Computed values

formula & space group & system & method & result \\
\hline
tetragonal Mn$_{4}$Zn$_{3}$Ga$_{2}$ & #139 & - & r2SCAN & total magnetic moment per atom 0.00 μB/atom \\
rhombohedral SrSc$_{2}$IrO$_{6}$ & #146 & - & r2SCAN & formation energy from the elements -2.77 eV/atom \\
cubic Ru$_{2}$MnAl(110) surface & #225 & - & r2SCAN & E$_{surf}$ 2.64 J m-2 \\
Au2ZrTiO5 & P1 & - & r2SCAN+U & volume per atom 13.8 Å3/atom \\
monoclinic Gd$_{2}$Zn$_{2}$O$_{5}$ & #6 & - & PET-OMat, harmonic, on a structure that the potential relaxed and DFT didn't & wavenumber of the lowest-lying q = 0 optical phonon computed with an ML potential (negative for an unstable mode) 23 cm-1; ω$_{max}$(Γ) (MLIP, no LO-TO splitting) 585 cm-1; lowest phonon frequency at cell-doubling wavevectors from a machine-learning potential (negative if imaginary) 11 cm-1; wavenumber of the largest imaginary mode from a machine-learned force field (written as negative, 0 if absent) 0 cm-1; highest phonon frequency from a machine-learned interatomic potential 592 cm-1; average vibrational frequency calculated with a machine-learned force field 278 cm-1 \\
orthorhombic Sr$_{5}$GeAs$_{2}$ & #36 & nonmagnetic calculation & r2SCAN & volume per atom 32.8 Å3/atom \\
monoclinic La$_{3}$AgO$_{5}$ & #11 & - & r2SCAN & volume per atom 17.3 Å3/atom \\
monoclinic CoAu$_{2}$Mo$_{2}$Te$_{5}$ & #11 & - & r2SCAN+rVV10 & ρ 9.26 g/cm³; decomposition energy ΔE$_{d}$ (compound minus competing phases) 51 meV per atom; cohesive energy of the solid 3.88 eV/atom; DOS at the Fermi level 0.16 per eV per atom \\
cubic CsRb$_{2}$As & #225 & - & diffusion Monte Carlo on cohesion (with LDA's fixed nodes) & DMC cohesive energy 1.74 eV/atom \\
orthorhombic Ga$_{3}$SbAs$_{2}$ & #23 & - & r2SCAN+rVV10 & volume per atom 24.4 Å3/atom \\
triclinic V$_{3}$NiSb$_{5}$ & #2 & - & r2SCAN+rVV10 & ρ 7.29 g/cm³; decomposition energy ΔE$_{d}$ (compound minus competing phases) 97 meV per atom; cohesive energy of the solid 3.91 eV/atom; DOS at the Fermi level 0.37 per eV per atom \\
hexagonal HfW$_{4}$C$_{5}$(0001) surface & #194 & - & r2SCAN & workfunction 3.68 eV \\